Computed values

formula & space group & system & functional & remark & computed E_gap [eV] & experimental value \\
\hline
LiMgPdSn-type VFeCoAl & - & (110) surface plane, 6.0 Å thick film & AM05 & - & 0.00 & - \\
ZrVP & No. 62 & (100) surface plane, 9.8 Å thick film & DFT (r2SCAN) & - & 0.00 & - \\
Ta4BC & No. 97 & - & TPSS & - & 0.00 & - \\
ZrTa2C3 & Immm & (001) surface, 19.3 Å film & AM05 & - & 0.00 & - \\
YBiSSe2 & No. 160 & 2D form, thickness of 2 layers & HSE06@PBE & - & 1.12 & - \\
Cd4ZnHgSSe5 & No. 1 & - & HSE03 & - & 1.22 & - \\
MgGeP2 & No. 33 & (010) surface plane, 16.3 Å thick film & DFT (r2SCAN) & - & 1.63 & bulk MgGeP2 (sphalerite, F-43m): band gap 2.0 eV \\
RbBC7 & Amm2 & - & revPBE+D3(BJ) & - & 0.43 & - \\
GaBiSb6Se4Te8 & - & 2D form & DFT (PBEsol) & - & 0.34 & - \\
SiC & C2/m & - & DFT (PBEsol) & doubtful: the gap is so narrow that the bands may be crossed or inverted & 0.11 & SiC (phase not stated): band gap 3.3 eV \\
rock-salt TiN & Fm-3m & (001) surface, 8.3 Å film & DFT (r2SCAN) & - & 0.00 & bulk TiN (rock-salt (B1), Fm-3m): band gap 0 eV (a metal, no gap) \\
RbInTe2 & - & (101)-oriented film, ~8 Å thick, outermost Rb replaced by K & rVV10 & - & 1.32 & - \\